Calculated properties

When a free-standing (100) film of 8 cation layers cut from tetragonal (P42/nmc) HfO2 (indexed on a 3.6 × 3.6 × 5.2 Å cell, with 4 H2O taken up on each face per 37 Å² cell) is calculated with r²SCAN on r²SCAN+rVV10 geometries (remark: not checked against measurements; it may have no barrier to the lower form; only metastable), the relative energy (references: bulk monoclinic P21/c and free H2O, 0 K) is -7.7 meV per cation. When a free-standing (110) film of 4 cation layers cut from non-polar orthorhombic (Pbcn) ZrO2 (indexed on a 5.0 × 5.6 × 5.2 Å cell, with 3 H2O taken up on each face per 39 Å² cell) is calculated with r²SCAN on r²SCAN+rVV10 geometries (remark: not checked against measurements; the Pbcn crystal isn't quite a minimum; it may have no barrier to the lower form; only metastable), the relative energy (references: bulk monoclinic P21/c and free H2O, 0 K) is 24.7 meV per cation. When a free-standing (010) slab of polar orthorhombic (Pca21) Hf0.5Zr0.5O2 with 6 cation layers (Ps along c, interleaved Hf and Zr atomic layers, double-sided H2O adsorption, 2 per side per 27 Å² cell) is calculated with LDA on r²SCAN+rVV10 geometries (remark: not checked against measurements), the relative energy (references: bulk monoclinic P21/c and free H2O, 0 K) is -74.1 meV per cation and the parent bulk phase energy with the monoclinic (P21/c) bulk set to zero is 43.3 meV per cation.